Computed values

When Sc substituting for Ta in D022 TaPd3 (I4/mmm) (11.1% Sc) is calculated with HSE, the density of states within about 0.4 eV of the Fermi level is 0.278 states/eV per atom. When Cr substituting for Al in D0c AlPt3 (substituted fraction x = 1/8) is calculated with HSE12s, the density of states within about 0.4 eV of the Fermi level is 0.458 states/eV per atom, the spin polarisation near the Fermi level is 3.44 % and the largest spin moment on one atom is 3.245 μB.